Within PBEsol, the band of the twist of NH2 bonded to Hf and Si (mixed with the wag of NH2 bonded to Hf and Si; the higher in wavenumber of 2 such; one mode per cell) at the reacting site after the step N-HfCl3* + NH3 → N-HfCl2(NH2)* + HCl (earlier: HfCl4 binds at N-H and loses Cl as HCl) on β-Si3N4(0001) with NH2 and NH coverages of 6.0 and 6.0 nm⁻² (in-plane cell area of 1.5 nm²) (remark: not checked against measurements; the product may have lower forms) is found to have an IR band intensity per simulation cell (electric field along the surface normal) of 22 km/mol. Within rev-vdW-DF2, the band of the torsion of CH3 bonded to N (mixed with the torsion of CH3 bonded to C; Hf-N stretch of N bonded to two C and Hf; one mode per cell) at the reacting site after the step Si-H* + Hf(NEtMe)4 → Si-Hf(NEtMe)3* + HNEtMe on Si(111), with one H on each top Si atom (1.2 nm² cell) (remark: not checked against measurements; the product may have lower forms) is found to have an IR band intensity per simulation cell (electric field along the surface normal) of 0.0 km/mol. The band of the C-N stretch of N bonded to C and Mo (mixed with the skeletal bend at C bonded to three C and N; Mo-N stretch of N bonded to C and Mo; one mode per cell) at the reacting site after the step O-H* + Mo(NtBu)2(NMe2)2 → O-Mo(NtBu)2(NMe2)* + HNMe2 on α-cristobalite SiO2(101) with 4.9 single silanols per nm² (1.6 nm² cell) was studied in rev-vdW-DF2 (remark: not checked against measurements; the product may have lower forms), where its IR band intensity per simulation cell (electric field along the surface normal) equals 4.0 km/mol. The band of the skeletal bend at CH bonded to two C and Hf (the lower in wavenumber of 2 such; one mode per cell) at the reacting site after the step O-H* + Hf(MeCp)2Me(OMe) → O-Hf(MeCp)2(OMe)* + CH4 on hydroxylated α-Al2O3(0001), with 15.3 bridging OH per nm² (1.4 nm² cell) was studied in rev-vdW-DF2 (remark: not checked against measurements; the product may have lower forms), where its IR band intensity per simulation cell (electric field along the surface normal) equals 0.1 km/mol.